Calculated properties

Within SG4, Ta2NbW13 [Amm2] (remark: doubtful: it includes the strain energy of another functional's geometry) is found to have a ΔE_mix vs. Amm2 Ta₃W₁₃ and Amm2 Nb₃W₁₃ of -1.858 meV/atom.